Simulation summary

W substituting for Al at the coincidence interface of NiAl(110) with N-terminated wurtzite AlN(000-1), substituting for Al 2.8 Å from the interface plane, one solute atom per 0.93 nm², matched at 8:11 surface cells, rotated by 12.4°, AlN strained by 3.7% and -2.7% | r²SCAN (remark: not checked against measurements; an idealized interface, with no sites tried inside the AlN) | segregation energy from a substitutional site in bulk NiAl (negative if bound): -0.38 eV
Co on an Al site at the Σ7 (321)[-111] symmetric tilt grain boundary of CsCl-structured NiAl, solute swapped for an Al atom 2.1 Å from the plane of the boundary, one per 0.92 nm² of boundary area | r²SCAN (remark: not checked against measurements) | segregation energy from a substitutional site in bulk NiAl (negative if bound): -0.28 eV